Calculated properties

An O atom (bonded to 3 Ga; 3.05 Å from the defect) at an O vacancy (charge 0; the missing O was bonded to 1 In and 2 Ga; nearest metals Ga at 1.2 Å, In at 2.2 Å, Ga at 2.6 Å, Ga at 2.8 Å and Ga at 3.5 Å) in amorphous In-Ga-O with In:Ga = 1:2 was studied in HSE06 on r2SCAN geometries (remark: such values missed their lab check; a learned potential made the glass), where its ¹⁷O quadrupolar coupling constant C_Q equals 5.85 MHz.